Crystal	Space group	Case	Method	Remark	Result
intermetallic V$_4$MoAl	P4/mmm, No. 123	-	r2SCAN	-	electronic DOS in a window of about ±0.2 eV centered on the Fermi energy 0.785 states/eV per atom; intraband plasma frequency ω$_p$ (isotropic average) 3.783 eV; ħω_p,ab 4.056 eV; ω$_p$ ∥ c 3.165 eV; directionally averaged resistivity–mean free path product 12.33 10⁻¹⁶ Ω m²; in-plane ρ$_0$ × λ (⊥ c) 11.02 10⁻¹⁶ Ω m²
Cu2GeS3	Imm2	-2.25% uniaxial strain along [010], other dimensions held	r2SCAN	-	electronic DOS in a window of about ±0.2 eV centered on the Fermi energy 0.068 states/eV per atom; E$_{strain}$ 4.417 meV atom⁻¹; σ$_{uniaxial}$ (tensile > 0) -3.452 GPa
intermetallic MgYCu$_4$	F$\bar{4}$3m, No. 216	-	rVV10	-	electronic DOS in a window of about ±0.2 eV centered on the Fermi energy 0.452 states/eV per atom
intermetallic VAu	P4/nmm, No. 129	on the lattice of TiAu	HSE06	-	electronic DOS in a window of about ±0.2 eV centered on the Fermi energy 0.536 states/eV per atom; spin polarisation of the electronic states near the Fermi level -14.90 %; largest single-site spin moment (m$_{max}$) 1.629 μB
lanthanum gallium telluride La$_2$GaTe	P4/mmm, No. 123	-	r2SCAN	-	electronic DOS in a window of about ±0.2 eV centered on the Fermi energy 0.829 states/eV per atom; ⟨v$_F$⟩ 3.416 10⁵ m/s; intraband plasma frequency ω$_p$ (isotropic average) 3.111 eV; ħω_p,ab 2.861 eV; ω$_p$ ∥ c 3.559 eV; directionally averaged resistivity–mean free path product 21.37 10⁻¹⁶ Ω m²
intermetallic HfTiInAl	P4mm, No. 99	-	TM	-	electronic DOS in a window of about ±0.2 eV centered on the Fermi energy 0.822 states/eV per atom; ⟨v$_F$⟩ 3.221 10⁵ m/s
intermetallic ScTi$_3$	Cmcm, No. 63	-	mBEEF	-	electronic DOS in a window of about ±0.2 eV centered on the Fermi energy 0.815 states/eV per atom
intermetallic TiWMoIr	F$\bar{4}$3m, No. 216	-	r2SCAN	-	electronic DOS in a window of about ±0.2 eV centered on the Fermi energy 0.683 states/eV per atom; ⟨v$_F$⟩ 3.763 10⁵ m/s; intraband plasma frequency ω$_p$ (isotropic average) 4.251 eV; directionally averaged resistivity–mean free path product 11.50 10⁻¹⁶ Ω m²
ordered Cd$_{0.5}$Hg$_{0.5}$Se	P4/mmm, No. 123	-	r2SCAN	-	electronic DOS in a window of about ±0.2 eV centered on the Fermi energy 0.300 states/eV per atom; ⟨v$_F$⟩ 5.447 10⁵ m/s
yttrium scandium indium nitride YScIn$_2$N$_4$	Cmmm, No. 65	-	rVV10	-	electronic DOS in a window of about ±0.2 eV centered on the Fermi energy 0.032 states/eV per atom
intermetallic HfSn$_2$	Cmcm, No. 63	-	HSEsol+SOC	-	electronic DOS in a window of about ±0.2 eV centered on the Fermi energy 0.279 states/eV per atom
intermetallic HfPdNiCu	Pmmm, No. 47	-	MS-PBEl	-	electronic DOS in a window of about ±0.2 eV centered on the Fermi energy 0.714 states/eV per atom; ⟨v$_F$⟩ 3.046 10⁵ m/s
L10 AuCu	P4/mmm	+1% uniaxial strain along [100]	r2SCAN	-	electronic DOS in a window of about ±0.2 eV centered on the Fermi energy 0.277 states/eV per atom; ⟨v$_F$⟩ 10.05 10⁵ m/s; σ$_{uniaxial}$ (tensile > 0) 0.382 GPa
intermetallic ZrTiCu$_4$In$_2$	P4/mmm, No. 123	-	SCAN	-	electronic DOS in a window of about ±0.2 eV centered on the Fermi energy 0.380 states/eV per atom
intermetallic Ca$_2$Ir	Fm$\bar{3}$m, No. 225	-	SCAN	-	electronic DOS in a window of about ±0.2 eV centered on the Fermi energy 0.800 states/eV per atom; ⟨v$_F$⟩ 3.891 10⁵ m/s
tungsten cobalt germanide WCoGe	P6$_3$mc, No. 186	-	SOGGA11	-	electronic DOS in a window of about ±0.2 eV centered on the Fermi energy 0.830 states/eV per atom
MgSb$_4$Si$_2$Sn	I$\bar{4}$, No. 82	-	LDA	doubtful: it relaxed to a cell whose proportions differ from the given one's by over 8%	electronic DOS in a window of about ±0.2 eV centered on the Fermi energy 0.303 states/eV per atom
palladium germanide Pd$_3$Ge	Pm$\bar{3}$m, No. 221	-	HISS	-	electronic DOS in a window of about ±0.2 eV centered on the Fermi energy 0.235 states/eV per atom; ⟨v$_F$⟩ 3.237 10⁵ m/s
Ba2Zn2SiGe	No. 187	on the lattice of Ba2Zn2SiSn	r2SCAN	-	electronic DOS in a window of about ±0.2 eV centered on the Fermi energy 0.179 states/eV per atom
LaCu2Ga3	P6/mmm	+1.6% biaxial strain in the (10-10) plane	HISS	-	electronic DOS in a window of about ±0.2 eV centered on the Fermi energy 0.221 states/eV per atom; E$_{strain}$ 4.779 meV atom⁻¹; mean biaxial stress (tension positive) 2.782 GPa
intermetallic Zr$_2$MoAu	Fm$\bar{3}$m, No. 225	-	LDA (VWN)	-	electronic DOS in a window of about ±0.2 eV centered on the Fermi energy 0.801 states/eV per atom; ⟨v$_F$⟩ 3.973 10⁵ m/s
CoGa2	P4/mmm	-2% biaxial strain in the (110) plane	HSE06	-	electronic DOS in a window of about ±0.2 eV centered on the Fermi energy 0.391 states/eV per atom; ⟨v$_F$⟩ 7.051 10⁵ m/s
intermetallic RhCu$_3$	I4/mmm, No. 139	-	vdW-DF2	-	electronic DOS in a window of about ±0.2 eV centered on the Fermi energy 0.726 states/eV per atom; ⟨v$_F$⟩ 1.934 10⁵ m/s
Cs2Co4Se3S	Amm2	-	GAM	-	electronic DOS in a window of about ±0.2 eV centered on the Fermi energy 0.787 states/eV per atom; spin polarisation of the electronic states near the Fermi level -85.04 %; largest single-site spin moment (m$_{max}$) 2.141 μB